1. Ir3Rh, (0001) film, about 11 Å thick, with Zn for the outermost Ir: SG4 theoretical band gap 0.00 eV
2. Ga3ZnHf3 (space group C2/m): GGA-PBEsol (remark: without LO-TO splitting) highest zone-center phonon frequency 263 cm⁻¹
3. (11-20)-oriented Zn4BeS3Te2 surface (space group R3m), film 5.9 angstroms in thickness: HSE theoretical band gap 2.53 eV
4. PtTe5 (space group Cmmm), Pd_{Pt}, site fraction 1/6: optPBE-vdW density of states within about 0.4 eV of the Fermi level 0.282 states/eV per atom